DFT results

According to BEEF-vdW, monoclinic potassium calcium titanium sulfide (K2CaTiS4) (P2/m) has a formation energy per atom of -1.6 eV/atom.
At the GGA-PBEsol level, B4N2PAs (R3m) shows a formation energy per atom of -0.2 eV/atom.
At the MACE-MPA-0 (machine-learned potential) level, monoclinic potassium silver cadmium sulfide (KAgCdS2) (P2/c) shows a formation energy per atom of -0.7 eV/atom.
According to RPA@r2SCAN, NaClF (I4/mmm) has a formation energy per atom of -1.9 eV/atom.
According to r²SCAN, Li2PbF6 (P-31m) has a formation energy per atom of -2.6 eV/atom.
At the r2SCAN+rVV10 level, Ca3In2Ga (Cmmm) shows a formation energy per atom of -0.5 eV/atom.
At the GGA-PBEsol level, Sn3Se2Te (P21/m) shows a formation energy per atom of -0.4 eV/atom.
At the GGA-PBEsol level, orthorhombic potassium barium tantalum oxide (KBa2TaO5) (Immm) shows a formation energy per atom of -2.7 eV/atom.
According to HSE, HfZrP2S2 (Imm2) has a formation energy per atom of -1.4 eV/atom.
At the LAK level, cubic cesium rubidium vanadium arsenide (CsRbV2As4) (F-43m) (remark: doubtful: it includes the strain energy of another functional's geometry) shows a formation energy per atom of -0.3 eV/atom.
According to HSE, tetragonal NaAgZnSnS4 (I-4) (remark: doubtful: it includes the strain energy of another functional's geometry) has a formation energy per atom of -0.7 eV/atom.
At the r²SCAN level, Zr3SnO (Pm-3m) shows a formation energy per atom of -1.3 eV/atom.
According to r²SCAN, tetragonal Pb4S2SeTe (I-42m) has a formation energy per atom of -0.4 eV/atom.
According to PET-MAD-S 1.6 (machine-learned potential), tetragonal SrCaB4C4 (I422) has a formation energy per atom of -0.4 eV/atom.
According to LDA, monoclinic barium strontium silicide (BaSr7Si16) (Pm) (remark: doubtful: it includes the strain energy of another functional's geometry) has a formation energy per atom of -0.3 eV/atom.
At the WC level, cubic RbBaHgBi intermetallic (F-43m) shows a formation energy per atom of -0.6 eV/atom.
At the LDA level, orthorhombic HfSn2GeO8 (Cmm2) shows a formation energy per atom of -2.4 eV/atom.
According to r²SCAN, tetragonal CaZn2SSe2 (I-4m2) has a formation energy per atom of -1.2 eV/atom.
According to r2SCAN+rVV10, Ba2SrMn2O8 (R-3m) has a formation energy per atom of -2.6 eV/atom.
According to OFR2, cubic Lu4NO3 (Pm-3m) has a formation energy per atom of -2.6 eV/atom.
At the LDA level, orthorhombic tungsten titanium nitride (WTi3N4) (Pmm2) (remark: doubtful: it includes the strain energy of another functional's geometry) shows a formation energy per atom of -1.9 eV/atom.
At the r2SCAN+D3(BJ) level, cubic antiperovskite Sr3SiO (Pm-3m) shows a formation energy per atom of -1.5 eV/atom.
At the r2SCAN+D3(BJ) level, Si2STe2Se (Cm) shows a formation energy per atom of -0.3 eV/atom.
At the r2SCAN+D3(BJ)-ATM level, monoclinic silver indium gallium telluride (Ag3InGa2Te6) (C2) shows a formation energy per atom of -0.3 eV/atom.